Computed values

ordered Rb0.5K0.5Ba0.5Sr0.5I3 in R3; GGA-PBEsol; volume 49.6 Å³/atom
Cs2AgIrCl6 in Fm-3m; vdW-DF3-opt2; lowest optical phonon at the zone centre (negative if imaginary) 50.46 cm⁻¹
PbHgSSe in P3m1; GGA-PBEsol; hole mass (harmonic mean over directions) 0.547 m_e; shear modulus (Hill average) 14.99 GPa; Young's modulus (Hill average) 40.81 GPa; elastic constant C11 74.62 GPa; elastic constant C12 33.98 GPa
Ca3SbBrCl2 in P4/mmm; GAM; calculated smallest direct gap 1.718 eV
Ge2BiSbSe6 in R3; optPBE-vdW (remark: doubtful: the gap is so narrow that the bands may be inverted); electron effective mass 0.10 m_e
In6GaAlP8 in R3m; PET-OMAD-S (machine-learned potential); elastic constant C44 28.77 GPa; Poisson's ratio (Hill average) 0.295; Vickers hardness (empirical estimate) 4.925 GPa; longitudinal speed of sound in a polycrystal 5.019 km/s; transverse speed of sound in a polycrystal 2.707 km/s; elastic Debye temperature 311.5 K
RbSrMgIn in F-43m; PET-OMat-S (machine-learned potential); lowest optical phonon at the zone centre (negative if imaginary) 41.25 cm⁻¹
CO2 in C2/c; LDA; lowest optical phonon at the zone centre (negative if imaginary) 45.85 cm⁻¹
NaYIn2I6 in R3; LDA; calculated band gap 2.27 eV
H2InCl5 in P1; rVV10 (remark: without LO-TO splitting); highest zone-center phonon 2600 cm-1
TiPd2Sn in P4/mmm; PET-OMAD-S (machine-learned potential); bulk modulus 140 GPa
WAg3 in Pmmm; r²SCAN; density of states within about 0.2 eV of the Fermi level 0.486 states/eV per atom; mean Fermi velocity 4.638 10⁵ m/s; Drude plasma energy (mean over directions) 4.901 eV; resistivity times mean free path, ρλ (mean over directions) 13.65 10⁻¹⁶ Ω m²